## ScCuOSe (P4/nmm)
r²SCAN shifted to the HSE06 gap results
refractive index at 589 nm (across c): 3.18
refractive index at 589 nm (along c): 3.08

## Ru3CaO12 (R3c), Ru-99 Moessbauer spectrometry
DFT (r2SCAN) results
isomer shift against Ru metal (Ru): 0.85 mm/s
quadrupole coupling (Ru): 0.63 mm/s
field gradient Vzz (Ru): 8.14 ×10²¹ V/m²
field gradient's asymmetry (Ru): 0.60

## Zn2AuPtBa (I4mm)
DFT (r2SCAN) results
electrons per atom (filled shells, Zn 3d): 10
band centre from the Fermi level (filled shells, Zn 3d): -7.44 eV

## ZnNiMg14 (P-6m2)
DFT (r2SCAN) results
resistivity times mean free path along worst axis: 15.1 ×10⁻¹⁶ Ω m²